| compound | symmetry | theory | remark | formation energy [eV/atom] |
|---|---|---|---|---|
| tetragonal TaNi₆Tl | P4/mmm | DFT (PBEsol) | - | -0.16 |
| NbMoSi4C6 | Pmm2 | DFT (LDA) | doubtful: it includes the strain energy of another functional's geometry | 0.04 |
| cubic ScPdCoGa | F4̄3m | DFT (PBEsol) | not the ground state | -0.62 |
| orthorhombic In₂S₂Se | Immm | optB88-vdW | - | -0.53 |
| cubic RuRhInSn | F4̄3m | DFT (PBEsol) | - | -0.24 |
| tetragonal BaIrRhB₂ | I4̄m2 | PET-OMat-S (machine-learned potential) | - | -0.49 |
| cubic Rb₂AgAsF₆ | Fm3̄m | hybrid DFT (HSE06) | doubtful: it includes the strain energy of another functional's geometry | -2.20 |
| rhombohedral Ge₅SSe₃Te | R3m | DFT (r2SCAN) | - | -0.13 |
| tetragonal MgTaN₂ | I4₁/amd | DFT (PBEsol) | - | -1.23 |
| rhombohedral CdHfO₃ | R3̄ | RPA@r2SCAN | - | -2.75 |
| tetragonal TiMoN | P4/mmm | PET-OMat-S (machine-learned potential) | - | -0.92 |
| orthorhombic Ru₃CdAl₄ | Pmmm | hybrid DFT (HSE06) | doubtful: it includes the strain energy of another functional's geometry | -0.63 |
| tetragonal TiPd₂Sb | P4/mmm | DFT (r2SCAN) | - | -0.52 |
| orthorhombic Ca₂CoO₃ | Immm | DFT (r2SCAN) | - | -2.49 |
| rhombohedral SrCaTi₂O₆ | R3 | MS-B86bl | - | -3.01 |
| monoclinic InAl₇N₅AsP₂ | Pm | DFT (r2SCAN) | - | -0.78 |
| tetragonal Mg₂ScZrAu₂Cu₂ | P4̄m2 | DFT (PBEsol) | - | -0.45 |
| monoclinic SrMg₃SnN₄ | Cm | WC | doubtful: it includes the strain energy of another functional's geometry | -0.83 |
| tetragonal Cs₂SnI₃Br | I4mm | r2SCAN+D3(BJ) | doubtful: it includes the strain energy of another functional's geometry | -1.51 |
| triclinic Ba₄Y₃BiO₁₀ | P1 | SevenNet-0+D3(BJ) (machine-learned potential) | - | -2.80 |
| rhombohedral CaYSbS | R3m | PET-OMAD-S (machine-learned potential) | - | -1.60 |
| trigonal TaSi₄C₅ | P3m1 | PET-OMat-S (machine-learned potential) | - | -0.11 |
| hexagonal CsPbCO₃F | P6̄m2 | vdW-DF2 | - | -2.04 |
| tetragonal Ga₂SnS | I4̄2d | hybrid DFT (HSE06) | - | -0.27 |